DFT results

| formula | space group | method | K/μ | longitudinal sound velocity [km s⁻¹] | shear wave velocity [km s⁻¹] | Debye sound velocity v<sub>D</sub> [km s⁻¹] | T<sub>D</sub> [K] | minimal lattice thermal conductivity (k<sub>min</sub>) [W/mK] | observed |
|---|---|---|---|---|---|---|---|---|---|
| vanadium dioxide | P2<sub>1</sub>/c | r²SCAN+U | 2.13 | 8.46 | 4.54 | 5.07 | 694 | 2.1 | VO2 (semiconducting (low-temperature), P21/c): Debye temperature = 750 K (150 to 300 K, calorimetric, heat capacity) |